First-principles data

According to r²SCAN, the (100) surface of NbCoGe (Pnma) (9.4 Å film) has an E$_{vac}$ − E$_F$ of 4.8 eV.
At the PET-OMat-S (machine-learned potential) level, the (100) face of As1 Sc5 Te5 (C2/m) (film 12.0 angstroms in thickness) shows a specific surface energy of 0.8 J/m^2.
At the rev-vdW-DF2 level, Sb4S3Te3 (Cm) shows an average volume per atom of 28 Å³/atom.
According to MS0, Co-site Ni (Ni$_{\mathrm{Co}}$) in Co1 Mg1 Ru1 Ta1 (F$\bar{4}$3m) (1-in-8 replacement) (remark: doubtful: it includes the strain energy of another functional's geometry) has a substitution energy E$_{sub}$ of 0.4 eV.
At the r2SCAN+rVV10 level, neutral antisite C on the N sublattice (C$_{\mathrm{N}}$) in C2 Mo3 N2 Zr1 (C2/m) (supercell size: 32 atoms) shows a DOS near E$_F$ (about ±0.4 eV) of 0.314 states/eV per atom.
According to r2SCAN+rVV10, neutral antisite S on the Ge sublattice (S$_{\mathrm{Ge}}$) (site 4 of 8) in Ge8 S1 Se3 Te4 (Pm) (supercell size: 32 atoms) has an average outward displacement of the defect's nearest neighbors of 0.083 angstrom and a largest displacement magnitude among host-lattice atoms of 0.360 angstrom.
At the GGA-PBEsol level, a neutral Y vacancy in YCoGe (P4/nmm) (24-atom cell) shows a DOS near E$_F$ (about ±0.4 eV) of 0.844 states/eV per atom.
At the HISS level, O substituting for N (site 2 of 3) in Ti8Al2C3N3 (P3m1) (11.1% O) shows a DOS near E$_F$ (about ±0.4 eV) of 0.292 states/eV per atom.
According to MACE-MPA-0 (machine-learned potential), neutral antisite vanadium on the Zn sublattice (next to 2 Cu, 2 V and 8 Zn) in Cu1 V1 Zn6 (P4/mmm) (32-atom simulation cell, with respect to the elemental phases) (remark: doubtful: it relaxed to a cell whose proportions differ from the given one's by over 8%) has a defect formation energy of 0.4 eV.
According to r²SCAN, the (10-10) surface of Sc6PtSe2 (P-62m) (12.9 Å film) has a mean distance to the closest neighbouring atom of 2.740 angstrom, a distance between the top and bottom atomic planes of the slab of 11.07 angstrom and a shortest nearest-neighbor distance of 2.591 angstrom.
At the r2SCAN+D3(BJ)-ATM level, a neutral vanadium-site vacancy (v$_{\mathrm{V}}$) in Ba1 F6 V2 (P$\bar{3}$1m) (supercell size: 27 atoms) (remark: not the ground state) shows a net magnetic moment of the simulation cell (spin only) of 13 Bohr magnetons and a largest local magnetic moment (spin contribution) of 2.321 Bohr magnetons.
At the r²SCAN level, a neutral Mn-site vacancy (V$_{\mathrm{Mn}}$) (site 1 of 2) in NbMn$_2$ Laves phase (supercell size: 36 atoms) shows a DOS near E$_F$ (about ±0.4 eV) of 1.302 states/eV per atom.